Computed values

compound; space group; case; theory; remark; formation energy [eV/atom]
TaCo2; #227; in the ferromagnetic phase; WC; -; -0.23
InBSb2; #156; -; r²SCAN; -; 0.32
MgZrCu4; #216; -; GGA-PBEsol; -; -0.16
TaTiAlMo5; #107; -; optPBE-vdW; -; -0.07
PbCd2ZnSe4; Cm; -; PBEsol+D3(BJ); doubtful: it includes the strain energy of another functional's geometry; -0.38
Sc2Ti2CdSb; I4mm; -; SevenNet-l3i5 (machine-learned potential); -; -0.34
Fe4Rh5Zn; #123; -; MACE-MPA-0 (machine-learned potential); -; -0.13
TaSn3S6Se2; #6; -; r2SCAN+rVV10; doubtful: it includes the strain energy of another functional's geometry; -0.67
Ag3VSSe3; #160; -; GGA-PBEsol; -; -0.32
Hg2PbSiP4; #82; -; SG4; -; 0.09
LaRuMnSi2; I-4m2; -; LDA; doubtful; -0.68
Dy2O2Se; #164; -; GGA-PBEsol; -; -3.06